DFT results

We ran r2SCAN on Zr2Ru3NiSiGe2 (space group Pm) (remark: doubtful: the cell and its end members may not have kept one structure) and found that its ΔH_mix relative to Zr2Ru3NiSi3 (Amm2) and Zr2Ru3NiGe3 (Amm2) is 5.481 meV/atom. When a neutral Sc-on-Zr antisite in Sc2Zr2Ag (space group I4/mmm) (25-atom cell) is calculated with r2SCAN+D3(BJ)-ATM, the D(E) averaged from about 0.4 eV below to about 0.4 eV above EF is 1.173 states/eV per atom. We ran rMS-RPBEl on the (110) ZrTi3Nb3 surface (space group P2_1/m) (7.7 Å film) and found that its E_vac − EF is 3.41 eV. We ran PET-OMat-S (machine-learned potential) on Ni9Pb2Ge (space group P-3m1) and found that its Voigt–Reuss–Hill shear modulus is 59.76 GPa, its Hill Young's modulus EH is 158.8 GPa, its max. Γ phonon freq. (computed cell) is 255.8 cm⁻¹, its ΔH_mix relative to Ni3Ge (Pm-3m) and Ni3Pb (Pm-3m) is 22.76 meV/atom, its Poisson's ratio (Voigt–Reuss–Hill average) is 0.328 and its polycrystalline longitudinal elastic wave velocity vl is 4.648 km/s. We ran HSE06 on Y9Al3N2 (space group P-3m1) and found that its D(E) averaged from about 0.4 eV below to about 0.4 eV above EF is 0.613 states/eV per atom. We ran vdW-DF-cx on the (110) surface of Ba2PN3 (space group Cmcm) (5.5 Å film) and found that its VBM depth below vacuum is 2.58 eV. When CdHg3S3Se (space group Amm2) is calculated with PET-OMat-S+D3(BJ) (machine-learned potential), the mean atomic volume is 26.6 A^3/atom. We ran MACE-MPA-0 (machine-learned potential) on Ho2SbO2 (space group I4/mmm) and found that its mean atomic volume is 19.2 A^3/atom.